With DFT (r2SCAN), we obtain for intermetallic Au2Cu4Sn3Bi3 [P3m1] a DOS near EF (about ±0.4 eV) of 0.405 states/eV per atom.
With DFT (r2SCAN), we obtain for the neutral magnesium vacancy (site 3 of 3) in Zn3Mg3S4Te2 [P3m1] (relative to the pure elements, supercell of 36 atoms) a defect formation enthalpy ΔHf of 2.84 eV.
With DFT (PBEsol), we obtain for the (11-20) surface plane of BaOsF6 (barium osmium fluoride) [R-3m] (thickness t = 7.5 Å) a total magnetic moment per atom of 0.25 Bohr magnetons per atom.
Calculations on a neutral lead-on-zirconium antisite (17-fold site) in Zr5Pb3O (zirconium lead oxide) [P6_3/mcm] (calculated in a cell of 36 atoms) with DFT (r2SCAN) yield a maximum host-atom displacement of 0.321 Å.
Calculations on a (111) film of AuGa2 (about 10 Å thick, with Zn for the outermost Ga) with DFT (PBEsol) (remark: doubtful) yield a workfunction of 4.21 eV.
With DFT (r2SCAN), we obtain for V substituting for Cr (site 1 of 2) in Mo2Cr2CN3 [P3m1] (25% V) a lattice parameter along the a axis of 2.796 Å, a lattice constant c of 10.90 Å, a mean dopant–neighbour distance over the 6 closest atoms of 2.096 Å and a ΔV_atom/V_atom of 0.967 %.
With HSEsol, we obtain for a (010) surface slab of intermetallic Ir2Pt (t ≈ 12 Å, outermost Ir atoms replaced with Cu) a calculated energy band gap of 0.00 eV.
Calculations on Ca8PN4 [F-43m] with optPBE-vdW yield a DOS near EF (about ±0.4 eV) of 0.199 states/eV per atom.
Calculations on Sc2BiSe (scandium bismuth selenide) [R-3m] with DFT (r2SCAN) yield an E_form of -1.31 eV per atom.
With hybrid DFT (HSE06), we obtain for intermetallic Sr6Rh2Ag [P-31m] a DOS near EF (about ±0.2 eV) of 0.483 states/eV per atom.
Calculations on AlGe13C2 [P1] (well-separated dopants) with DFT (r2SCAN) yield a d_min(Al–Al) of 3.639 Å.
With BLYP, we obtain for Au7Ag2In2 [C2/m] a DOS near EF (about ±0.4 eV) of 0.283 states/eV per atom.